Simulation summary

## PtCu2Al (I-4m2, #119), germanium at the aluminum position, 1 out of 8
HISS results
N(E) within ~0.4 eV of EF: 0.261 states/eV per atom